At the rev-vdW-DF2 level, the band of the antisymmetric Mo-Cl stretch of Cl bonded to Al and Mo (mixed with the antisymmetric Al-Mo stretch of Mo bonded to four Al and four Cl; Al-Cl stretch of Cl bonded to Al and Mo; one mode per cell) at the reacting site after the step MoCl5 → MoCl4* + Cl* on pristine Al(111) slab (slab model with a cell area of 1.1 nm²) (remark: such values missed their lab check in r2SCAN+rVV10; the product may have lower forms) shows a ν̃_harm of 315 cm^-1.

According to rev-vdW-DF2, the band of the symmetric C-H stretch of CH3 bonded to Si (3 modes per cell) at the reacting site after the step SiMe3(NMe2) → SiMe3* + NMe2* on bare Ge(100), with buckled dimers (p(2×2)) (1.3 nm² cell) (remark: the product may have lower forms) has an intensity-weighted average harmonic wavenumber of 2916 cm^-1.

According to r²SCAN+rVV10, the band of the skeletal bend at CH bonded to two C and Ru (mixed with the antisymmetric Ru-C stretch of CH bonded to two C and Ru; the lower in wavenumber of 2 such; 2 modes per cell) at the reacting site before the step O-Ru(C5H5)* + HCOOH → O-Ru(O2CH)* + CpH (earlier: RuCp2 binds at O-H and loses Cp as CpH) on α-cristobalite SiO2(101) with 4.9 single silanols per nm² (1.6 nm² cell) (remark: such values missed their lab check in r2SCAN+rVV10) has an intensity-weighted average harmonic wavenumber of 584 cm^-1 and a harmonic frequency ω of the deuterated analog (D for H) of 518 cm^-1.

At the r²SCAN+rVV10 level, the band of the skeletal bend at Si bonded to three F and two Ru (mixed with the symmetric Ru-Si stretch of Si bonded to three F and two Ru; the higher in wavenumber of 2 such; one mode per cell) at the reacting site before the step F* + SiF3* → SiF4 (earlier: SiF4 dissociates at its bond to F) on pristine Ru(0001) slab (slab model with a cell area of 1.0 nm²) (remark: such values missed their lab check in r2SCAN+rVV10) shows a ν̃_harm of 444 cm^-1.